F-43m CdS(110) on I-42d ZnSnP2(110) was studied in r2SCAN+rVV10, where its work of interfacial separation equals 1.49 J/m^2, its shortest nearest-neighbour distance across the interface equals 2.35 Å and its interface dipole potential equals 0.0386 eV.

Within r2SCAN, ThCo2As2 in P4/nmm is found to have a modulus of elasticity in shear of 81 GPa and a modulus of elasticity of 208 GPa.